With r²SCAN, we obtain for RbMn$_4$S$_8$ [R$\bar{3}$m, no. 166] a states at the Fermi level of 0.27 per eV per atom.

Calculations on YMg$_2$In [P4/mmm, no. 123] with r²SCAN yield a states at the Fermi level of 0.50 per eV per atom.

Calculations on Pd$_8$AuAs$_2$ [C2/m, no. 12] with r²SCAN yield a states at the Fermi level of 0.41 per eV per atom.

Calculations on Ti$_4$Mo$_2$Zn$_3$C$_3$ [C2/c, no. 15] with r²SCAN yield a states at the Fermi level of 0.69 per eV per atom.

With r²SCAN, we obtain for RbHg$_2$ [Imma, no. 74] a states at the Fermi level of 0.54 per eV per atom.

Calculations on BaAu4Sn [C2/m] with r²SCAN yield a states at the Fermi level of 0.39 per eV per atom.

With r2SCAN+rVV10, we obtain for BiSbP [P$\bar{1}$, no. 2] a states at the Fermi level of 0.17 per eV per atom.

Calculations on Sr$_2$Au$_2$Sn [C2/c, no. 15] with r²SCAN yield a states at the Fermi level of 0.23 per eV per atom.

With r²SCAN, we obtain for Pd4Pt4Ga [I4/mmm] a states at the Fermi level of 1.03 per eV per atom.

With r²SCAN, we obtain for Tb$_4$Ni$_{11}$In$_{20}$ [C2/m, no. 12] a states at the Fermi level of 0.38 per eV per atom.

With r²SCAN, we obtain for CoFe$_2$Se$_4$ [C2/m, no. 12] a states at the Fermi level of 0.33 per eV per atom.

Calculations on Y$_4$Co$_3$Ni [Pmm2, no. 25] with r²SCAN yield a states at the Fermi level of 0.45 per eV per atom.